{"formula": "single Cs atom on Se-deficient freestanding monolayer 1H-WSe2, two neighbouring Se atoms removed from the top surface", "case": "where the adatom comes to rest after approaching the upper face", "xc": "r2SCAN+rVV10", "Bader charge of Cs [e]": 0.86, "Hirshfeld moment of Cs [μB]": 0.01, "net spin moment [μB]": 1, "shortest Cs-Se distance [Å]": 3.67, "shortest Cs-W distance [Å]": 4.13}